DFT results

nickel ultraphosphate(10-1) surface (space group P21/c), outermost layer half a plane of O, subsurface half a plane of O, PO, P, PO, half a plane of O, 2 O, half a plane of O, 2 O, O, P, Ni, Ni, P, O, 2 O, 2 O, 2 O, 2 O, PO, P, PO, PO, P, PO, 2 O, 2 O, 2 O and 2 O / r2SCAN+U / shift of the outer O atoms toward the vacuum, relative to the slab midplane 0.03 Å
TeSe(001) surface (space group I4/mmm), outermost layer Se, subsurface Te / r2SCAN+rVV10 / shift of the outer Se atoms toward the vacuum, relative to the slab midplane -0.07 Å
LiScSiO4 (space group Pnma), (010) surface, ending in half a plane of Li over O / r2SCAN meta-GGA / shift of the outer Li atoms toward the vacuum, relative to the slab midplane -0.11 Å
CsMnI3 (space group P63/mmc), (11-20) surface, ending in half a plane of CsMnI over 2 I / r2SCAN+U+rVV10 / shift of the outer Cs atoms toward the vacuum, relative to the slab midplane -0.37 Å / shift of the outer Mn atoms toward the vacuum, relative to the slab midplane -0.70 Å / shift of the outer I atoms toward the vacuum, relative to the slab midplane 0.80 Å